| Formula | Method | Remark | Result |
|---|---|---|---|
| Si0.57Ca0.22Al0.21O1.2N0.32 glass | r²SCAN+rVV10 | a learned potential made the glass; this method failed its lab check; its conductivities tend to be low | thermal conductivity at 100 K from Allen-Feldman theory 0.452 W/mK; thermal conductivity at 150 K from Allen-Feldman theory 0.650 W/mK; thermal conductivity at 200 K from Allen-Feldman theory 0.789 W/mK; thermal conductivity at 250 K from Allen-Feldman theory 0.888 W/mK; thermal conductivity at 400 K from Allen-Feldman theory 1.06 W/mK; thermal conductivity at 500 K from Allen-Feldman theory 1.11 W/mK |
| amorphous Zr50Bi40Ti10 oxide | r²SCAN+rVV10 | a learned potential made the glass; this method failed its lab check; its conductivities tend to be low | thermal conductivity at 600 K from Allen-Feldman theory 0.871 W/mK |
| Nb2O5–ZrO2 glass (43.9 mol% Nb2O5, 56.1 mol% ZrO2) | r²SCAN+rVV10 | a learned potential made the glass; this method failed its lab check; its conductivities tend to be low | thermal conductivity at 100 K from Allen-Feldman theory 0.436 W/mK; thermal conductivity at 150 K from Allen-Feldman theory 0.608 W/mK; thermal conductivity at 200 K from Allen-Feldman theory 0.730 W/mK; thermal conductivity at 250 K from Allen-Feldman theory 0.817 W/mK; thermal conductivity at 400 K from Allen-Feldman theory 0.960 W/mK; thermal conductivity at 500 K from Allen-Feldman theory 1.01 W/mK |
| amorphous Al52P27B21 oxide | r²SCAN+rVV10 | a learned potential made the glass; this method failed its lab check; its conductivities tend to be low | thermal conductivity at 600 K from Allen-Feldman theory 1.00 W/mK |
| Hf0.52Sc0.24Si0.17Al0.07O0.74N0.74 glass | r²SCAN+rVV10 | a learned potential made the glass; this method failed its lab check; its conductivities tend to be low | thermal conductivity at 600 K from Allen-Feldman theory 0.933 W/mK |
| HfO2–TiO2–WO3 glass (50 mol% HfO2, 33 mol% TiO2, 17 mol% WO3) | r²SCAN+rVV10 | a learned potential made the glass; this method failed its lab check; its conductivities tend to be low | thermal conductivity at 600 K from Allen-Feldman theory 0.887 W/mK |
| Si0.89Ca0.11O0.6N0.86 glass | r²SCAN+rVV10 | a learned potential made the glass; this method failed its lab check; its conductivities tend to be low | thermal conductivity at 600 K from Allen-Feldman theory 1.39 W/mK |
| BaO–TeO2 glass (10 mol% BaO, 90 mol% TeO2) | r²SCAN+rVV10 | a learned potential made the glass; this method failed its lab check; its conductivities tend to be low | thermal conductivity at 100 K from Allen-Feldman theory 0.290 W/mK; thermal conductivity at 150 K from Allen-Feldman theory 0.366 W/mK; thermal conductivity at 200 K from Allen-Feldman theory 0.418 W/mK; thermal conductivity at 250 K from Allen-Feldman theory 0.455 W/mK; thermal conductivity at 400 K from Allen-Feldman theory 0.517 W/mK; thermal conductivity at 500 K from Allen-Feldman theory 0.536 W/mK |
| amorphous Hf79La21 oxynitride with 7% N | r²SCAN+rVV10 | a learned potential made the glass; this method failed its lab check; its conductivities tend to be low | thermal conductivity at 600 K from Allen-Feldman theory 0.879 W/mK |
| Al2O3–HfO2–ZrO2–TiO2 glass (35.1 mol% Al2O3, 32.4 mol% HfO2, 21.6 mol% ZrO2, 10.8 mol% TiO2) | r²SCAN+rVV10 | a learned potential made the glass; this method failed its lab check; its conductivities tend to be low | thermal conductivity at 100 K from Allen-Feldman theory 0.404 W/mK; thermal conductivity at 150 K from Allen-Feldman theory 0.606 W/mK; thermal conductivity at 200 K from Allen-Feldman theory 0.764 W/mK; thermal conductivity at 250 K from Allen-Feldman theory 0.882 W/mK; thermal conductivity at 400 K from Allen-Feldman theory 1.08 W/mK; thermal conductivity at 500 K from Allen-Feldman theory 1.15 W/mK |
| Ge22As31Te47 glass (at.%) | r²SCAN+rVV10 | a learned potential made the glass; this method failed its lab check; its conductivities tend to be low | thermal conductivity at 600 K from Allen-Feldman theory 0.140 W/mK |
| Si0.5Al0.32Hf0.18O0.74N0.74 glass | r²SCAN+rVV10 | a learned potential made the glass; this method failed its lab check; its conductivities tend to be low | thermal conductivity at 600 K from Allen-Feldman theory 1.15 W/mK |
| HfO2–Ta2O5–La2O3 glass (70.1 mol% HfO2, 16.2 mol% Ta2O5, 13.6 mol% La2O3) | r²SCAN+rVV10 | a learned potential made the glass; this method failed its lab check; its conductivities tend to be low | thermal conductivity at 100 K from Allen-Feldman theory 0.401 W/mK; thermal conductivity at 150 K from Allen-Feldman theory 0.544 W/mK; thermal conductivity at 200 K from Allen-Feldman theory 0.651 W/mK; thermal conductivity at 250 K from Allen-Feldman theory 0.729 W/mK; thermal conductivity at 400 K from Allen-Feldman theory 0.854 W/mK; thermal conductivity at 500 K from Allen-Feldman theory 0.893 W/mK |
| C29H23N25Si23 glass (ρ = 2.001 g/cm³) | r²SCAN+rVV10 | a learned potential made the glass; this method failed its lab check; its conductivities tend to be low | thermal conductivity at 600 K from Allen-Feldman theory 0.931 W/mK |
| Sn24Ga22Te54 glass (at.%) | r²SCAN+rVV10 | a learned potential made the glass; this method failed its lab check; its conductivities tend to be low | thermal conductivity at 100 K from Allen-Feldman theory 0.150 W/mK; thermal conductivity at 150 K from Allen-Feldman theory 0.156 W/mK; thermal conductivity at 200 K from Allen-Feldman theory 0.159 W/mK; thermal conductivity at 250 K from Allen-Feldman theory 0.160 W/mK; thermal conductivity at 400 K from Allen-Feldman theory 0.161 W/mK; thermal conductivity at 500 K from Allen-Feldman theory 0.162 W/mK |
| Hf0.95Si0.05O0.8N0.8 glass | r²SCAN+rVV10 | a learned potential made the glass; this method failed its lab check; its conductivities tend to be low | thermal conductivity at 100 K from Allen-Feldman theory 0.413 W/mK; thermal conductivity at 150 K from Allen-Feldman theory 0.562 W/mK; thermal conductivity at 200 K from Allen-Feldman theory 0.681 W/mK; thermal conductivity at 250 K from Allen-Feldman theory 0.770 W/mK; thermal conductivity at 400 K from Allen-Feldman theory 0.918 W/mK; thermal conductivity at 500 K from Allen-Feldman theory 0.965 W/mK |
| Ge44As6Te50 glass (at.%) | r²SCAN+rVV10 | a learned potential made the glass; this method failed its lab check; its conductivities tend to be low | thermal conductivity at 100 K from Allen-Feldman theory 0.154 W/mK; thermal conductivity at 150 K from Allen-Feldman theory 0.161 W/mK; thermal conductivity at 200 K from Allen-Feldman theory 0.164 W/mK; thermal conductivity at 250 K from Allen-Feldman theory 0.165 W/mK; thermal conductivity at 400 K from Allen-Feldman theory 0.167 W/mK; thermal conductivity at 500 K from Allen-Feldman theory 0.167 W/mK |
| C5H34Si61 glass (ρ = 2.059 g/cm³) | r²SCAN+rVV10 | a learned potential made the glass; the alloy has partly unmixed; this method failed its lab check; its conductivities tend to be low | thermal conductivity at 600 K from Allen-Feldman theory 0.606 W/mK |
| Ta2O5–TiO2–Bi2O3 glass (39.7 mol% Ta2O5, 52.9 mol% TiO2, 7.4 mol% Bi2O3) | r²SCAN+rVV10 | a learned potential made the glass; this method failed its lab check; its conductivities tend to be low | thermal conductivity at 100 K from Allen-Feldman theory 0.369 W/mK; thermal conductivity at 150 K from Allen-Feldman theory 0.518 W/mK; thermal conductivity at 200 K from Allen-Feldman theory 0.629 W/mK; thermal conductivity at 250 K from Allen-Feldman theory 0.710 W/mK; thermal conductivity at 400 K from Allen-Feldman theory 0.848 W/mK; thermal conductivity at 500 K from Allen-Feldman theory 0.893 W/mK |
| Ta2O5–Ga2O3–Bi2O3 glass (69 mol% Ta2O5, 26 mol% Ga2O3, 5 mol% Bi2O3) | r²SCAN+rVV10 | a learned potential made the glass; this method failed its lab check; its conductivities tend to be low | thermal conductivity at 600 K from Allen-Feldman theory 0.773 W/mK |
| amorphous Ge39Se61 | r²SCAN+rVV10 | a learned potential made the glass; this method failed its lab check; its conductivities tend to be low | thermal conductivity at 600 K from Allen-Feldman theory 0.179 W/mK |
| amorphous Zn64Sn29Ga7 oxide | r²SCAN+rVV10 | a learned potential made the glass; this method failed its lab check; its conductivities tend to be low | thermal conductivity at 100 K from Allen-Feldman theory 0.468 W/mK; thermal conductivity at 150 K from Allen-Feldman theory 0.608 W/mK; thermal conductivity at 200 K from Allen-Feldman theory 0.701 W/mK; thermal conductivity at 250 K from Allen-Feldman theory 0.764 W/mK; thermal conductivity at 400 K from Allen-Feldman theory 0.860 W/mK; thermal conductivity at 500 K from Allen-Feldman theory 0.888 W/mK |
| Ag24Si10Sb13Se53 glass (at.%) | r²SCAN+rVV10 | a learned potential made the glass; this method failed its lab check; its conductivities tend to be low | thermal conductivity at 600 K from Allen-Feldman theory 0.187 W/mK |
| As45Te29Se26 glass (at.%) | r²SCAN+rVV10 | a learned potential made the glass; this method failed its lab check; its conductivities tend to be low | thermal conductivity at 100 K from Allen-Feldman theory 0.125 W/mK; thermal conductivity at 150 K from Allen-Feldman theory 0.130 W/mK; thermal conductivity at 200 K from Allen-Feldman theory 0.133 W/mK; thermal conductivity at 250 K from Allen-Feldman theory 0.134 W/mK; thermal conductivity at 400 K from Allen-Feldman theory 0.135 W/mK; thermal conductivity at 500 K from Allen-Feldman theory 0.135 W/mK |